1. InGaZnO$_4$ in the amorphous state, O atom (neighbours Ga at 1.89 Å (which has 5 O), In at 2.07 Å (6 O), In at 2.28 Å (6 O), In at 2.52 Å (6 O)), pristine, quenched model 1: LAK ΔSCF on r2SCAN geometries (remark: not checked against measurements; a learned potential made the glass) core-electron binding energy shift ΔCEBE of O 1s from the O mean in the defect-free film -0.43 eV